DFT (LDA) predicts that an As dopant on a S site (As_S) in Al4 S1 Se3 in P3m1 (sublattice concentration 1/4) (remark: doubtful) has a net spin magnetic moment per cell of 0.436 μB and a largest atomic spin magnetic moment of 0.071 μB.

DFT-r2SCAN predicts that Ag8 F3 O1 in P-3m1 has a density of states within about 0.4 eV of the Fermi energy of 0.130 states/eV per atom and a ΔE_mix vs. P-3m1 Ag2F and P-3m1 Ag2O of -13.73 meV/atom.

PBE+D3(BJ) predicts that an As dopant on a Se site (As_Se) (site 3 of 3) in Ga1 In3 Se3 Te1 in P3m1 (doped with 16.7% arsenic) has an a-axis lattice constant of 4.068 angstrom, a c-axis length of 16.33 angstrom, a ⟨dNN⟩ (dopant site, 3-fold coordination) of 2.604 angstrom and a relative change in volume per atom of -0.668 %.

DFT-PBE predicts that the (1 1 0) facet of Ge2 Hf1 Si2 Ti1 in F222 (film thickness 8.6 Å) has a density of states within about 0.2 eV of the Fermi energy of 0.528 states/eV per atom.

PBE+D3(BJ) gives a two-dimensional (2D) nanosheet of Hf3 S4 Se2 in C2/m (1L) (remark: doubtful) an effective mass of electrons of 0.39 m_e.

DFT-PBE gives Nb5 O4 S4 Ta1 in Pm (remark: doubtful: the cell and its end members may not have kept one structure) a ΔE_mix vs. Pm Nb3S2O2 and Pm Ta3S2O2 of -2.838 meV/atom.

MACE-MPA-0 (machine-learned potential) predicts that Se1 Te2 Zn3 in Imm2 has a minimum optical phonon frequency ω_min at the Γ point (imaginary modes negative) of 55.01 cm^-1.

DFT-PBE predicts that a neutral Cl vacancy in K4I3Cl in Pm-3m (32-atom cell) has an average displacement of first-nearest-neighbor atoms away from the defect site of 0.284 angstrom and a maximum host-atom displacement of 0.284 angstrom.

PBE+D3 predicts that a sheet of Sb2Se2Te in R-3m (2 layers) has a cleaving energy of 0.35 J/m2.

DFT-PBE gives a thin film exposing the (001) face of Al2 Ti1 (approximately 12 Å thick, with Si on the outermost Al sites) a density of states within about 0.2 eV of the Fermi energy of 0.508 states/eV per atom.

DFT-PBE predicts that MnP-type palladium monosilicide in Pnma (remark: doubtful: it includes the strain energy of another functional's geometry) has a heat of formation of -0.53 eV/atom. When it is measured, the formation enthalpy is -57.7 kJ/mol (298 K).

r2SCAN+D4 predicts that the (11-20) facet of As1 Ga3 Sb2 in P3m1 (film thickness 6.4 Å) has an electron affinity of 4.55 eV.

DFT-PBEsol predicts that a Si dopant on an Al site (Si_Al) in Al1 As1 Au1 Br1 in Cc (sublattice concentration 1/8) has an a-axis lattice constant of 9.023 angstrom, a b of 9.291 angstrom, a c-axis length of 6.660 angstrom, a ⟨dNN⟩ (dopant site, 5-fold coordination) of 2.579 angstrom and a relative change in volume per atom of 0.095 %.

DFT (LDA) gives the (11-20) surface of Mg2PCl in P-6m2 (11.2 Å film) (remark: doubtful: it includes the strain energy of another functional's geometry) a specific surface energy of 0.40 J/m2.

DFT-PBE predicts that a Bi dopant on a Ge site (Bi_Ge) (next to 3 Se and 3 Te) in Ge3 S1 Se1 Te1 in Cm (biaxial ε∥ = -1.5% on (11-20), doping level 1/12) has an a-axis lattice constant of 6.841 angstrom, a b of 4.100 angstrom, a c-axis length of 10.26 angstrom, a ⟨dNN⟩ (dopant site, 6-fold coordination) of 3.056 angstrom and a relative change in volume per atom of 1.697 %.

MACE-MPA-0 (machine-learned potential) predicts that a neutral Te-on-Se antisite in a sheet of Zr2S2SeTe (36-atom cell, from the pure elements) has a defect formation enthalpy ΔHf of 0.60 eV.

PBE+D3(BJ) predicts that a two-dimensional (2D) nanosheet of Bi1 Sb1 Se1 Te2 in R3m (3 monolayers) (remark: doubtful) has a valence band maximum below the vacuum level of 4.76 eV.

DFT (LDA) predicts that a two-dimensional (2D) nanosheet of S3 Se1 Ti2 in Cm (3 monolayers) has a cleaving energy of 0.35 J/m2.

HSE06@PBE gives the (11-20) facet of Al1 Ga2 P3 in P3m1 (film thickness 5.8 Å) a calculated energy band gap of 1.09 eV.

DFT (LDA) gives SrAg2AlSb in I4mm an a-axis lattice constant of 4.441 angstrom and a c-axis length of 11.30 angstrom.

MACE-MPA-0 (machine-learned potential) gives MnFe5 in P2/m (remark: without LO-TO splitting) a maximum zone-center phonon frequency (no LO-TO splitting) of 236 cm^-1.

r2SCAN+rVV10 predicts that the (110) surface of NaBi in P4/mmm (7.2 Å film) (remark: doubtful: it includes the strain energy of another functional's geometry) has a specific surface energy of 0.54 J/m2.

rSCAN predicts that a Sb dopant on a Se site (Sb_Se) (site 1 of 4) in Cd3 Se2 Te1 in P3m1 (doped with 25% antimony) (remark: doubtful) has a net spin magnetic moment per cell of 0.308 μB and a largest atomic spin magnetic moment of 0.107 μB.

DFT-PBE predicts that a neutral native Al interstitial (Al_i) in Al12 W1 in Im-3 (calculated in a cell of 26 atoms) has a density of states within about 0.4 eV of the Fermi energy of 0.302 states/eV per atom.